compound, case, functional, remark, Ti Bader charge (ground state) [e], "Bader atomic charge q(Ti) in the core-hole final state, hole charge counted [e]"
clean (001)-oriented C54 TiSi2 surface, "surface Ti atom (bonded to 8 Si, and to Cl of the adsorbate; level with the adsorbate-free surface's top heavy atom) beside intact adsorbed SiMe3Cl, coverage 0.64 per nm²", r2SCAN on r2SCAN+rVV10 geometries, "the thin slab distorts; the surface is metastable, as it has a lower form; at best metastable, as a reacted form is lower", 1.27, 0.87
bare TiN(100), "surface Ti atom (bonded to 5 N, and to F of the adsorbate; level with the adsorbate-free surface's top heavy atom; Ti-N 2.03 to 2.24 Å, Ti-adsorbate F 2.03 Å; one of 2 alike) beside intact adsorbed WF6, coverage 0.86 per nm²", r2SCAN on r2SCAN+rVV10 geometries, -, 1.93, 1.55